DFT results

InGaZnO₄ in the amorphous state, In atom (bonded to 5 O; 2.73 Å from the defect) at interstitial H (charge -1; as H on metal; nearest metals Zn at 1.6 Å, Zn at 1.8 Å, In at 2.7 Å, In at 2.7 Å and Zn at 3.2 Å) | HSE06 on r2SCAN geometries (remark: such values missed their lab check, which had only other elements; a learned potential made the glass; usually not the lowest form at this charge; includes a lasting rearrangement of the glass) | C_Q(¹¹⁵In) 275 MHz